Computed values

B2Ni3Pd (space group Pm)
functional: BEEF-vdW
remark: doubtful: the cell and its end members may not have kept one structure
energy of mixing from Pd2B and Ni2B in the Pnnm structure: 53.93 meV/atom